Within optB88-vdW//rev-vdW-DF2, CO* elimination from Rh(acac)(CO)$_{2}$* to Rh(acac)(CO)* on Rh(211) precovered by 4.5 Si per nm² (1.78 nm² cell, acac: acetylacetonate) (remark: the same calculation in rev-vdW-DF2 missed its lab check on clean surfaces' barriers) is found to have an intrinsic activation energy of the surface step, from the adsorbed reactant of 0.78 eV and an E$_{TS}$ relative to the gas-phase reactant of -2.66 eV.
F on O's site next to La on Zr's site in HfZrO4 [Pc] (polar orthorhombic phase, Hf and Zr in alternate (001) planes, charge -1, spin 1/2, on the O site with 1 Hf and 2 Zr at a mean 2.11 Å, about C1 symmetry, nucleus: La with 7 O at 2.21 to 2.91 Å and 1 F at 2.45 Å, part of the defect, 4.02 Å from the atom with the most spin) was studied in r2SCAN on HSE06 geometries (remark: hardly checked against measurements for such a metal; this charge is never the stable one; the isotropic part lacks core polarization), where its ¹³⁹La isotropic hyperfine coupling constant equals -0.91 MHz and its lanthanum-139 axial hyperfine parameter b (with A∥ = a + 2b) equals 0.18 MHz.
an O vacancy near the interface of SiO2 on 4H-SiC(1-100) (4.4 Å into the amorphous SiO2 from interface 1, at a site bonded to 2 Si) was studied in DFT (r2SCAN) (remark: one site in one model; the same calculation in HSE06 missed its lab check), where its effective U for charge state +1 equals -0.97 eV.
A C atom (in C4H9S; bonded to 2 H and 2 C; one of 2 alike) of reacted BuSH (split into C4H9S (on Si) and H (on Si)) on bare NiSi (010) substrate (Pnma axes, b < a, c) (surface concentration Γ = 0.89 nm⁻²) was studied in PBEsol ΔSCF on r2SCAN+rVV10 geometries (remark: its lab check passed, but had no case like this; the thin slab distorts; the surface is metastable, as it has a lower form; other products may be lower; the hole is probably overscreened in this small cell), where its binding energy of the C 1s photoemission line (zero at the Fermi level, calibrated using one measured line) equals 284.99 eV.
Within DFT (r2SCAN), interstitial B at the coincidence interface of tetragonal MoSi2(110) with O-terminated α-quartz SiO2(0001) (1 solute per 1.59 nm², 9:7 surface unit cell match, twist angle 19°, SiO$_{2}$ strain 4.4% and 4%) (remark: this method missed its lab check; an idealized interface, with no sites tried inside the SiO2; the partner has distorted; the conductor would break within itself first; the fracture surfaces are metastable; the bare oxygen-rich face may have a lower form) is found to have a solute-induced change in the work of separation per solute atom in the Rice-Wang model, solute on the MoSi$_{2}$ side after fracture (negative = embrittling) of -0.32 eV and a solute-induced change in the work of separation per unit area, with the solute left on the MoSi$_{2}$ fracture surface of -0.03 J m-2.
An O atom (neighbours In at 2.09 Å (which has 5 O), In at 2.09 Å (5 O), Zn at 2.17 Å (5 O), In at 2.39 Å (7 O)) in amorphous In-Ga-Zn-O (In:Ga:Zn = 3:2:1) (quenched sample no. 6, free of defects, convolved with a 1 eV broadening function, energies calibrated on the observed peak of ZnO) was studied in LAK with a full core hole on r2SCAN geometries (remark: not checked against measurements; a learned potential made the glass), where its maximum cross-section σ$_{max}$ of the 1st of 5 O K-edge absorption peaks equals 1.07 Mb, its absolute height of the 2nd of 5 peaks in the oxygen K-edge absorption spectrum equals 0.76 Mb, its oxygen K-edge X-ray absorption cross section at peak 3 of 5 equals 0.49 Mb, its cross section at the 4th of 5 maxima in the O K-edge XANES equals 0.50 Mb and its cross section at the 5th of 5 maxima in the O K-edge XANES equals 0.47 Mb.
Within r2SCAN+rVV10 with HSE06 band edges, a Cr interstitial (Cr$_{\mathrm{i}}$) in monoclinic diarsenic triselenide [P2$_{1}$/c] (remark: a lower state may be missing; a charge may not be stable) is found to have a max. stable charge state q of 3 e and a lowest stable defect charge state of -3 e.
Within r2SCAN on HSE06 geometries, the complex formed by a substitutional S impurity and a substitutional Zn impurity (S$_{\mathrm{Si}}$–Zn$_{\mathrm{Si}}$) in c-elemental silicon (charge +1, spin 1/2, about Cs symmetry, nucleus: S with 3 Si at 2.34 to 2.35 Å and 1 Zn at 2.59 Å, part of the defect, 4.03 Å from the atom with the most spin) (remark: probably depends on the cell's size) is found to have an e²Qq/h of ³³S of 16.9 MHz and a spin-up minus spin-down electron count in the atom's Voronoi cell of 0.006 electrons.
Within r2SCAN+rVV10, rock salt-type GaN:Cr (25% of cations) (stress-free, Ga$_{36}$Cr$_{12}$N$_{48}$ SQS supercell, one configuration) (remark: this method missed its lab check; a structure has almost no gap, so the k-mesh may be too coarse; an electronic state is unsure) is found to have an energy difference from the wurtzite phase, E − E$_{wurtzite}$ of 352.5 meV per formula unit.
F on O's site next to Hf on La's site in hexagonal La2O3 [P-3m1] (charge +2, on the O site with 6 La at 2.73 Å, atom: F with 5 La at 2.64 to 2.76 Å, 6 O at 2.96 to 3.19 Å and 1 Hf at 3.24 Å, part of the defect) was studied in DFT (r2SCAN), where its QTAIM atomic charge of F in the ground state equals -0.86 e.
The reaction O-Ti(OiPr)3* + O → O-Ti(OiPr)2(OCMe2)* + OH (hydrogen abstraction by a radical; following O-H* + Ti(OiPr)4 → O-Ti(OiPr)3* + iPrOH; the grafted Ti is bonded to one O and one OH of the surface) on hydroxylated anatase-phase TiO$_{2}$ (001), terminal OH site density 4.7 per nm² (in-plane supercell area 1.28 nm²) was studied in r2SCAN+rVV10 (remark: not checked against measurements; its electronic state is in doubt), where its reaction energy with both reactants and products at infinite separation equals -1.64 eV.
Within rev-vdW-DF2, an ordered monolayer of the carboxylic acid C11H5F17O2 (R-COOH → RCOO* + ½ H2, R = 1H,1H,2H,2H-perfluorodecyl) on adsorbate-free RuAl(110) (areal density 2.28 nm⁻², 2-molecule supercell) (remark: this kind of calculation missed its lab check; r2SCAN+rVV10's magnetism here may be an artefact) is found to have a film thickness from the topmost atom of the uncoated substrate to the topmost atom of the monolayer, ignoring hydrogen of 11.0 Å.
gaseous MoCpF2 (name: (cyclopentadienyl)difluoromolybdenum) was studied in G0W0@ωB97X-D3(BJ)//ωB97X-D3(BJ) (remark: not checked against measurements; a ground state's spin is unsure), where its IE of occupied level 1, numbered from the top with degenerate levels merged equals 7.8 eV, its IE of occupied level 2, numbered from the top with degenerate levels merged equals 8.6 eV, its IE of occupied level 3, numbered from the top with degenerate levels merged equals 9.1 eV, its IE of occupied level 4, numbered from the top with degenerate levels merged equals 10.1 eV, its IE of occupied level 5, numbered from the top with degenerate levels merged equals 10.4 eV and its IE of occupied level 6, numbered from the top with degenerate levels merged equals 10.5 eV.
Within r2SCAN-D4//ωB97X-D3(BJ), the vapor-phase ligand metathesis of SnCl$_{2}$ with BBr$_{3}$ giving SnBrCl and BBr$_{2}$Cl (remark: not checked against measurements) is found to have a ΔH$_{rxn}$ at 298 K of -22.8 kJ/mol.
The reaction Ge-Se + NH3 → Ge-NH2 + H-Se of one molecule with one Ge-Se bond in GeSe with an amorphous structure (representative scissile bond of 2.4 Å, attacked Ge center 4-fold coordinated by Se, departing Se 2-fold by Ge with a bond angle of 98°) was studied in rev-vdW-DF2 on r2SCAN+rVV10 geometries (remark: not checked against measurements; a learned potential made the glass; other bonds change too), where its energy of the unreacted molecule adjacent to the bond vs. the isolated molecule and guest-free glass equals 0.35 eV.
The band of the symmetric Ta-Cl stretch of Cl bonded to Ru and Ta (mixed with the Ru-Cl stretch of Cl bonded to Ru and Ta; one mode per cell) at the reacting site after the step TaCl5 → TaCl4* + Cl* on pristine Ru(0001) slab (1.0 nm² per periodic cell) was studied in rev-vdW-DF2 (remark: not checked against measurements; the product may have lower forms), where its per-cell infrared absorption intensity for light polarized normal to the surface equals 0.4 km/mol.
Within HSE06 on r2SCAN geometries, an O atom (bonded to 2 Ga and 1 Zn; 2.95 Å from the defect) at an O vacancy with one H 4.0 Å away (charge -1; as H on metal; the missing O was bonded to 1 Ga and 2 Zn; the metals nearest to the vacant site are Zn at 1.4 Å, Zn at 1.7 Å, Ga at 2.1 Å, Ga at 3.1 Å and Zn at 3.2 Å) in amorphous Ga-Zn-O with Ga:Zn = 1:2 (remark: such values missed their lab check; a learned potential made the glass; metals trap two of the electrons, and in HSE06 such forms are almost never as stable as charge +1; the sign means little, as η is near 1) is found to have a ¹⁷O NMR quadrupolar coupling parameter C_Q of -4.59 MHz.
InMe3 adsorbed on α-cristobalite SiO2(101) with 4.9 OCH3 per nm² (undissociated, 0.61 molecules/nm²) was studied in ωB97M-V//r2SCAN+rVV10 (remark: not checked against measurements; at best metastable, as a reacted form is lower in r2SCAN+rVV10), where its energy of adsorption, negative when adsorption is favorable equals -0.81 eV.
Within r2SCAN+rVV10//rev-vdW-DF2, the reaction Si2H6* → SiH3SiH2* + H* on Co/Si-terminated CoSi(100) precovered with 3.4 CO per nm² (1.17 nm² cell) (remark: the same calculation in rev-vdW-DF2 missed its lab check on clean surfaces' barriers; no saddle was found on the path; the slab's lower magnetic state isn't used; the clean surface's value is doubtful; the top lies below the separated reactants or products) is found to have a difference in the proposed energy profile's maximum, precovered minus clean surface, with the gas phase as energy zero of -0.24 eV.
A Zr dopant on a Mg site (Zr$_{\mathrm{Mg}}$) in Mg$_{3}$CdTe$_{4}$ [P$\bar{4}$3m] (ordered alloy) was studied in DD-RSH-CAM, where its zero-phonon line (ZPL) for electron capture at q = +2 equals 2.09 eV, its structural relaxation energy after a defect of charge +2 captures an electron equals 0.28 eV, its average phonon energy for electron capture in charge state +2 equals 23 meV, its lower bound on the Huang–Rhys factor S for electron capture in charge state +2 equals 12.3, its classical activation energy for non-radiative electron capture by a centre of charge +2 equals 2.97 eV and its peak photon energy emitted if electron capture by the +2 charge state is radiative equals 1.81 eV.
SF$_{6}$ adsorption on fluorinated bixbyite In$_{2}$O$_{3}$(111), bridging F coverage 3.4 nm⁻² (undissociated, 0.56 molecules/nm²) was studied in HSE06-D3//r2SCAN+rVV10 (remark: not checked against measurements), where its energy of adsorption, negative when adsorption is favorable equals -0.40 eV.
Within hybrid DFT (HSE06), Ca adatom on a freestanding 2H-WSe$_{2}$ monolayer (remark: such sites, shapes and spins missed their lab check) is found to have a height of calcium above the surface atomic plane of the 2D layer (charge state +1) of 2.23 Å, a Bader charge on Ca (q = +1) of 1.11 e, a μ$_{spin}$, net, at charge 0 of 0.0 μ_B, a μ$_{spin}$, net, at charge -1 of 1 μ_B, a d(Ca–Se) to the nearest neighbour at q = -1 of 2.86 Å and a height of calcium above the surface atomic plane of the 2D layer (charge state -1) of 2.13 Å.
Within ωB97M-V/SMD//B3LYP-D4, the aqueous cleavage of the Si-Si bond of SiH(SiH3)(OH)-SiH3 (a cluster model of silicon) by F⁻ with NH4⁺ (3 further explicit waters, etchant at 1 mol/L, its parts already together, associative path) (remark: this method missed its lab check) is found to have an electronic energy of the product complex relative to the isolated reactants of -119.9 kJ/mol.
Within DD-r2SCAN, a Ru dopant on a Ga site (Ru$_{\mathrm{Ga}}$) in zinc-blende gallium monoarsenide [F$\bar{4}$3m] (lowest formation energy configuration for each q) (remark: the spin is unsure) is found to have a relaxation volume at charge -1, Fermi level at the top of the valence band of -1.2 Å^3, a relaxation volume of the defect with charge -1, electron chemical potential at the CBM of -19.4 Å^3, a slope of defect formation energy vs. (001) biaxial tensile strain, charge state -1, Fermi level at VBM of 6 meV/%, a dE_f/dε for uniaxial stress ∥ [110] (ε > 0 in tension, q = -1, E$_{F}$ = E$_{VBM}$, min. over orientations) of -19 meV/% and a formation energy change per unit tensile strain under [110] uniaxial stress, highest value over orientations, q = -1, E$_{F}$ at the valence band maximum of 26 meV/%.
Within r2SCAN+rVV10, a single Cr adatom on bare TiC(100) (remark: this method missed its lab check on metal adatoms) is found to have an adatom adsorption energy, E$_{ads}$ = E(slab+atom) − E(slab) − E(atom) of -2.010 eV.
Within r2SCAN+rVV10, an O atom (bonded to C and Hf; O-C 1.42 Å, O-Hf 1.94 Å) of intact adsorbed Hf(OtBu)4 on Al$_{2}$O$_{3}$ (amorphous, 7.2 surface OH per nm²) (surface concentration Γ = 0.45 nm⁻²) (remark: one small patch, and a learned potential made the glass; the surface is metastable, as it has a lower form; partly dissociated, with a bond stretched by over 18%; a bond of the surface opens) is found to have a z − z(top heavy atom of the adsorbate-free surface) of 2.4 Å.
An In atom (bonded to 5 O at 2.10 to 2.24 Å) in amorphous In-Zn-O with In:Zn = 1:2 (no defects, quench #4) was studied in HSE06 on r2SCAN geometries (remark: such values missed their lab check, which had only other elements; a learned potential made the glass), where its C_Q (e²qQ/h) of ¹¹⁵In equals -127 MHz.
The complex formed by a C dopant on a N site and a C dopant on a N site (C$_{\mathrm{N}}$–C$_{\mathrm{N}}$) in wurtzite aluminium nitride (charge -1, spin 1/2, about Cs symmetry, nucleus: C with 4 Al at 1.91 to 1.96 Å, part of the defect, 2.99 Å from the atom with the most spin) was studied in r2SCAN on HSE06 geometries, where its spin-up minus spin-down electron count in the atom's Voronoi cell equals 0.356 electrons.
An O atom (bonded to 3 In at 2.06 to 2.17 Å) in amorphous In-Zn-O with In:Zn = 5:1 (no defects, quench #4) was studied in DFT (r2SCAN) (remark: such values missed their lab check; a learned potential made the glass), where its ¹⁷O NMR quadrupolar coupling parameter C_Q equals 4.22 MHz and its η$_{Q}$ equals 0.49.
the gas-phase dissociative ionization e⁻ + Ti(NMe2)(OH)3 → Ti(OH)3 + NMe2⁺ (rearranged) + 2 e⁻ was studied in PBE0-D3(BJ)//ωB97X-D3(BJ) (remark: not checked against measurements), where its E$_{th}$ (thermochemical, 0 K) equals 8.81 eV.
Within r2SCAN ΔSCF on r2SCAN+rVV10 geometries, an O atom (in ClOS; bonded to S, and to Zr of the surface) of reacted SOCl2 (split into ClOS (on O and Zr) and Cl (on Zr)) on clean monoclinic ZrO$_{2}$($\bar{1}$11) slab (surface concentration Γ = 0.75 nm⁻²) (remark: not checked against measurements; other products may be lower) is found to have an O 1s core-electron binding energy shift (ΔCEBE) relative to O bound to S in an isolated SOCl$_{2}$ molecule of -1.55 eV, an initial-state contribution to the oxygen 1s chemical shift from oxygen bonded to sulfur in SOCl$_{2}$ vapour of 0.06 eV and a final-state relaxation contribution to the O 1s chemical shift from oxygen bonded to sulfur in the free SOCl$_{2}$ molecule of -1.61 eV.
the reaction Al(CH3)3F* → Al(CH3)3* + F* on Al-terminated Al3Ta(110) precovered with 8.6 C per nm² (1.4 nm² cell) was studied in rev-vdW-DF2 (remark: the layer has a lower arrangement that the search missed; the surface itself rearranges; counts from the reactant's rearranged layer; may include a further rebuilding of the surface; further bonds break past the saddle), where its length of the breaking Al-F bond in the transition state equals 3.17 Å, its ν$_{imag}$ of the transition state (magnitude, slab frozen) equals 59 1/cm and its E$_{ZPE}$(TS) − E$_{ZPE}$(IS) equals -0.06 eV.